DFT results

harmonic transition-state theory on RPBE//rev-vdW-DF2 predicts that the reaction Ir(EtCp)(cod)* → Ir(cyclo[C(CHCH3)CHCHCHCH])(cod)* + H* on Ir(211) precovered with 7.7 CO per nm² (1.82 nm² cell, cod: 1,5-cyclooctadiene) (remark: any barrier to entering the layer is left out; may be too fast, as any rise to the separated fragments isn't counted) has a log10 of the reactive uptake coefficient at 300 °C, excluding site blocking by the layer of -22.6.